## amorphous Si41Ge17Te42
r2SCAN with HSE06's shift results
remark: a learned potential made the glass; this method failed a lab check: Tauc gap, between like materials
calculated Tauc gap: 0.847 eV

## amorphous Si63Al37 oxide
r2SCAN with HSE06's shift results
remark: a learned potential made the glass
calculated Tauc gap: 6.47 eV
refractive index at 633 nm: 1.513

## non-crystalline As22Ge40Te38
r2SCAN with HSE06's shift results
remark: a learned potential made the glass
refractive index at 1550 nm: 4.458

## non-crystalline As27Sb18Se44Si11
r2SCAN+D3 results
remark: a learned potential made the glass
formation energy: -0.134 eV/atom

## amorphous As21Ge21Se49Te9
r2SCAN with HSE06's shift results
remark: a learned potential made the glass
refractive index at 1550 nm: 2.851

## non-crystalline SiOxNy (N/(N+O) = 0.32)
r²SCAN results
remark: a learned potential made the glass
static dielectric constant: 5.41

## non-crystalline Ti0.38Al0.3Si0.17Nb0.15O1.925
r2SCAN+rVV10 results
remark: a learned potential made the glass
density: 3.545 g/cm³
Young's modulus: 99.9 GPa
mean coordination of the cations: 4.92
mean bond length: 1.854 Å
formation energy: -3.12 eV/atom

## non-crystalline Si0.6B0.4O1.8
r2SCAN with HSE06's shift results
remark: a learned potential made the glass
calculated Tauc gap: 8.31 eV
refractive index at 633 nm: 1.466

## amorphous Ge13Se75S12
r2SCAN with HSE06's shift results
remark: a learned potential made the glass; this method failed a lab check: Tauc gap, between like materials
calculated Tauc gap: 1.79 eV

## amorphous Ge50Si13Se37
r2SCAN with HSE06's shift results
remark: a learned potential made the glass; this method failed a lab check: Tauc gap, between like materials
calculated Tauc gap: 0.826 eV

## amorphous Ge20As16Te64
r2SCAN with HSE06's shift results
remark: a learned potential made the glass; this method failed a lab check: Tauc gap, between like materials
calculated Tauc gap: 0.538 eV

## non-crystalline Sn0.31Zn0.3Si0.24Ga0.15O1.625
r²SCAN results
remark: a learned potential made the glass
static dielectric constant: 10.6